We ran HISS on a V_N–H complex near the SiO₂/GaN(1-100) interface (d_int = 0.5 Å (in GaN, from interface #1)) (remark: one site in one model; includes a wider rearrangement of the stack; its depth differs with its charge; the same calculation in HSE06 missed its lab check) and found that its thermodynamic charge transition level ε(+2/+1) referenced to the GaN valence band maximum is 2.76 eV and its thermodynamic charge transition level ε(+1/0) referenced to the GaN valence band maximum is 3.20 eV.
When Se on the N site of a two-Si-coordinated N dangling bond near the interface of Si₃N₄ on the polar surfaces of GaN (GaN(0001)/a-Si₃N₄, Ga face, interface 1, distance 5.4 Å into a-Si₃N₄) is calculated with HISS (remark: one site in one model; a metastable level in HSE06; the defect moves or rebonds away from this site; the same calculation in HSE06 missed its lab check), the thermodynamic charge transition level ε(+2/+1) referenced to the GaN valence band maximum is 2.35 eV.
When interstitial H near the interface of Al2SiO5 on GaN(0001) (2.8 Å into the amorphous Al2SiO5 from interface 2, the N face, (000-1), of GaN against Al2SiO5, bonded to 1 O at charge +1, bonded to 1 Al at charge -1) is calculated with DFT-HSE06 (remark: one site in one model; not converged with the cell's size; its depth differs with its charge; this method missed its lab check), the thermodynamic charge transition level ε(+1/-1) referenced to the GaN valence band maximum is 3.17 eV, the Ec − E(+1/-1), GaN is 0.04 eV, the thermodynamic charge-state transition energy (+1/-1) measured from the valence band top of amorphous Al₂SiO₅ is 4.08 eV and the CTL (+1/-1) depth below the a-Al₂SiO₅ CBM is 1.64 eV.
When an N vacancy near the interface of Al2O3 on GaN(0001) (6.2 Å into the GaN from interface 2, the N face, (000-1), of GaN against Al2O3) is calculated with TASK (remark: one site in one model; one charge is only metastable; the same calculation in HSE06 missed its lab check), the thermodynamic charge transition level ε(+3/+2) referenced to the GaN valence band maximum is -0.08 eV, the thermodynamic charge transition level ε(+3/+1) referenced to the GaN valence band maximum is -0.16 eV and the thermodynamic charge transition level ε(+2/+1) referenced to the GaN valence band maximum is -0.24 eV.
We ran HISS on a near-interface H interstitial at HfO₂ on GaN(0001) (4.6 Å inside the amorphous HfO₂ from interface 2, where it meets the N face (000-1) of GaN, charge +1 geometry bonded to 1 O, charge -1 geometry bonded to 3 Hf) (remark: one site in one model; a metastable level in HSE06; the H stays a proton, with its electrons on the stack's own atoms; the same calculation in HSE06 missed its lab check) and found that its thermodynamic charge transition level ε(0/-1) referenced to the GaN valence band maximum is 1.87 eV.
We ran TASK on a near-interface H_i at the GaN(0001)/pseudomorphic Al₀.₅Ga₀.₅N interface (2.6 Å into the Al0.5Ga0.5N from interface 2, the N face, (000-1), of GaN against Al0.5Ga0.5N, bonded to 1 Ga + 1 N at charge +1, bonded to 1 Al + 2 Ga at charge -1) (remark: one site in one model; one charge is only metastable; the same calculation in HSE06 missed its lab check) and found that its thermodynamic charge transition level ε(+1/0) referenced to the GaN valence band maximum is 3.25 eV.
When an N-vacancy defect near the interface of pseudomorphically strained Al₀.₂₅Ga₀.₇₅N on GaN(0001) (1.6 Å into the Al0.25Ga0.75N from interface 2, the N face, (000-1), of GaN against Al0.25Ga0.75N) is calculated with DFT-HSE06 (remark: one site in one model; this method missed its lab check), the thermodynamic charge transition level ε(+3/+1) referenced to the GaN valence band maximum is 0.44 eV and the thermodynamic charge transition level ε(+1/0) referenced to the GaN valence band maximum is 3.12 eV.